Calculated properties

When the Cd (0001)/Hf-terminated orthorhombic perovskite-structured SrHfO3 (101) interface is calculated with r2SCAN+rVV10, the equilibrium interfacial distance d0 is 2.55 angstrom.